A neutral Ir vacancy (VIr) (11-fold site) in rhombohedral In₂Ir₃Zr₂ (space group R3̄m, rhombohedral) (28-atom simulation cell, with respect to the elemental phases) was studied in vdW-DF (remark: doubtful: it includes the strain energy of another functional's geometry), where its ΔE_f equals 1.8 eV.

monoclinic ordered Ba₂CaSn₀.₅Ge₀.₅Te₄ (space group C2/m, monoclinic) was studied in MACE-MPA-0 (machine-learned potential), where its transverse wave speed c_T in a polycrystalline solid equals 2.019 km s⁻¹ and its Debye characteristic temperature from elastic data equals 199.5 K.

A Ge-on-In substitution (GeIn) in monoclinic InLa₂SrN (space group P2/m, monoclinic) (1 out of 6) was studied in PET-OMAD-S (machine-learned potential), where its energy of substitution equals -0.3 eV.

Within MACE-MPA-0 (machine-learned potential), tetragonal ZrScS(100) surface (space group P4/nmm, tetragonal) (7.2 Å thick layer) is found to have a surface energy σ of 1.2 J m-2.

rhombohedral Sn₄Ni₂Pd (space group R3̄m, rhombohedral) was studied in DFT-PBEsol, where its lowest q = 0 optical phonon frequency ν_opt (minus sign if imaginary) equals 82.13 cm⁻¹.

hexagonal ZnMg₂BN₃ (space group P6₃/mmc, hexagonal) was studied in DD-r2SCANH, where its calculated largest gap near E_F equals 2.815 eV and its calculated energy gap between occupied and unoccupied states equals 2.815 eV.

Within DFT-HSE06, orthorhombic AlWO₄(010) surface (space group Cmmm, orthorhombic) (6.6 Å thick layer) is found to have a work function Φ of 5.2 eV.

Within DFT-PBEsol, a neutral Al vacancy (site 2 of 6) in Al3N2P (space group Cm) (36-atom cell, from the pure elements) is found to have a ΔE_f of 4.2 eV.

Ti6CSb (space group R-3) was studied in MS-B86bl, where its DOS within ~0.4 eV of E_F equals 0.754 states/eV per atom.

monoclinic Ti₈C₃N₂ (space group C2/m, monoclinic) was studied in DFT-PBEsol (remark: without LO-TO splitting), where its highest-frequency Γ mode without LO–TO splitting equals 711 cm⁻¹.

Within DFT (LDA), tetragonal Ga₂WHf₂(100) surface (space group P4/mbm, tetragonal) (3.4 Å thick layer) is found to have a work function Φ of 4.0 eV.

Within DFT-HSE06, the (001) surface of BaTeSe2 (space group C2/c) (14.4 Å film) (remark: doubtful: it includes the strain energy of another functional's geometry) is found to have a surface energy σ of 0.1 J m-2.

Within DFT-r2SCAN, trigonal Zn₂SrF₆(112̄0) surface (space group P3̄1m, trigonal) (8.0 Å thick layer) is found to have a calculated smallest direct gap of 5.078 eV.

rhombohedral Pd₃Mg₄ (space group R3̄, rhombohedral) was studied in WC (remark: doubtful), where its DOS within ~0.4 eV of E_F equals 0.390 states/eV per atom.

Within r2SCAN+rVV10, the (110) surface of MgTi2Mo (space group P4/mmm) (11.4 Å film) is found to have a DOS within ~0.2 eV of E_F of 1.190 states/eV per atom.

A free-standing 2D crystal of WSTe was studied in HISS, where its ionization potential equals 5.5 eV.

Within DFT-HSE06, a (100)-oriented film of Ta₂Zr₃C₅ (approx. thickness: 14 Å, orientation: {211} (parent cubic basis), substitution: Mo for outermost Ta) is found to have a calculated bandgap energy of 0.0 eV.

trigonal BaCuO₂ (barium cuprate) (space group P3₁21, trigonal) was studied in MACE-MPA-0 (machine-learned potential), where its E_f equals -1.7 eV per atom.

Within DFT-HSE06, rhombohedral Al₄Ni₂IrRu(112̄0) surface (space group R3̄m, rhombohedral) (8.3 Å thick layer) (remark: doubtful: it includes the strain energy of another functional's geometry) is found to have a surface energy σ of 1.8 J m-2.

Within DFT-PBEsol, hexagonal AlCuDy (space group P6̄2m, hexagonal) is found to have a calculated bandgap energy of 0.0 eV.

A Zr-on-Ti substitution (ZrTi) (site 1 of 2) in monoclinic Ti₃Cu₂O₈ (space group C2/m, monoclinic) (1 out of 6) was studied in DFT-PBEsol (remark: not the ground state), where its total magnetic moment per cell equals 3.986 Bohr magnetons and its highest spin moment of any atom equals 0.588 Bohr magnetons.

rhombohedral AlPt₂Y (space group R3̄m, rhombohedral) was studied in rev-vdW-DF2 (remark: doubtful: it includes the strain energy of another functional's geometry), where its E_f equals -1.1 eV per atom.

Cd2SSe (space group I-42d) was studied in DFT-PBEsol, where its V/N equals 26 Å³/atom.

The (10-10) surface of Fr2ThI6 (space group P-3m1) (14.5 Å film) was studied in r2SCAN+D3(BJ)-ATM, where its calculated smallest direct gap equals 3.508 eV.